Simulation summary

trigonal ZrVAt₆ (P3̄1m, No. 162)
functional: r2SCAN+rVV10
mh (∥ ab): 8.9 m0
mh* (∥ c): 8.5 m0

monoclinic Sb₃Se₄ (C2/m, No. 12)
functional: r2SCAN+rVV10
Fermi-level DOS including spin-orbit effects: 0.29 per eV per atom

orthorhombic Cs₂AmBr₅ (Pnma, No. 62)
functional: r2SCAN+rVV10
Bader volume averaged over Cs sites: 40.2 Å^3
Bader volume averaged over Am sites: 20.6 Å^3
Bader volume averaged over Br sites: 41.3 Å^3

hexagonal Ti₄AgGaC₂ (P6₃/mmc, No. 194)
functional: r2SCAN
minimum Ti–C interatomic distance: 2.10 Å
minimum Ti–Ga interatomic distance: 2.82 Å
minimum Ti–Ag interatomic distance: 2.95 Å